First-principles data

clean TiN(100) surface, Cl atom (in Cl2Si; bonded to Si, and to Ti of the surface; one of 2 alike) of the adsorbed product of the step SiCl3* → SiCl2* + Cl* (earlier: Si2Cl6 dissociates at its bond to SiCl3; SiCl3 = trichlorosilyl), adsorbed at a surface density of 0.86 × 10¹⁴ per cm²
functional: r²SCAN on r²SCAN+rVV10 geometries
remark: the program warned about the relaxation's electronic state; the product may have lower forms
Bader atomic charge q(Cl) in the electronic ground state: -0.75 e
atoms-in-molecules (AIM) charge on Cl with the core vacancy present and its charge counted: -0.08 e
Bader electrons gained by the adsorbate upon core-hole creation (overestimates the charge transfer): 0.60

CdTe, H_i-Cl_Te complex, charge 0, atom: Cl with 3 Cd at 2.62 to 3.22 Å, part of the defect
functional: r2SCAN meta-GGA
ground-state q_Bader(Cl): -0.69 e

hydroxylated anatase TiO2(001), with 4.7 terminal OH per nm², Cl atom (in ClHOTi; bonded to Ti) of the adsorbed product of the step (O)2TiCl2* + H2O → (O)2TiCl(OH)* + HCl (earlier: TiCl4 binds at O-H and loses Cl as HCl, then the grafted group loses Cl as HCl to another O-H), coverage 0.78 per nm²
functional: r²SCAN on r²SCAN+rVV10 geometries
remark: the real surface's full reconstruction is left out; the product may have lower forms
Bader atomic charge q(Cl) in the electronic ground state: -0.60 e
atoms-in-molecules (AIM) charge on Cl with the core vacancy present and its charge counted: 0.10 e
Bader electrons gained by the adsorbate upon core-hole creation (overestimates the charge transfer): 0.27

OH-terminated amorphous InGaZnO4 (6.9 OH nm⁻²), Cl atom (in Cl2HHfO; bonded to Hf; accepting an H bond from O; one of 2 alike) of the adsorbed product of the step O-HfCl3* + H2O → O-HfCl2(OH)* + HCl (earlier: HfCl4 binds at O-H and loses Cl as HCl), adsorbed at a surface density of 0.86 × 10¹⁴ per cm²
functional: r²SCAN on r²SCAN+rVV10 geometries
remark: one small patch, and a learned potential made the glass; the surface is metastable, as it has a lower form; the product may have lower forms
Bader atomic charge q(Cl) in the electronic ground state: -0.72 e
atoms-in-molecules (AIM) charge on Cl with the core vacancy present and its charge counted: 0.03 e
Bader electrons gained by the adsorbate upon core-hole creation (overestimates the charge transfer): 0.20
CLS_max − CLS_min for Cl 2p3/2 over like atoms (initial state): 0.20 eV